{"compound": "the reaction Al(CH3)2Cl* → Al(CH3)2* + Cl* on Al/Cu-terminated η2-CuAl(001) (axes b < c < a)", "method": "r2SCAN+rVV10//rev-vdW-DF2", "remark": "the same calculation in rev-vdW-DF2 missed its lab check", "activation barrier from the adsorbed reactant [eV]": 0.55, "energy of the transition state relative to the gas-phase reactant [eV]": -1.28}
{"compound": "the reaction HCHO* → CH2* + O* on Hf/N-terminated HfN(100)", "method": "optB88-vdW//rev-vdW-DF2", "remark": "the same calculation in rev-vdW-DF2 missed its lab check", "activation barrier from the adsorbed reactant [eV]": 0.90, "energy of the transition state relative to the gas-phase reactant [eV]": -1.65}
{"compound": "*CH₃CHC → *CH₂CHC + *H over Rh(100)", "method": "r2SCAN+rVV10//rev-vdW-DF2", "remark": "the same calculation in rev-vdW-DF2 missed its lab check", "activation barrier from the adsorbed reactant [eV]": 0.47}
{"compound": "MoO₂I₂* → MoOI₂* + O* on Mo(321) precovered with 5.4 Al/nm²", "system": "simulation cell of 1.11 nm² in the surface plane", "method": "RPBE//rev-vdW-DF2", "remark": "it may split as it lands", "activation barrier from the adsorbed reactant [eV]": 0.30}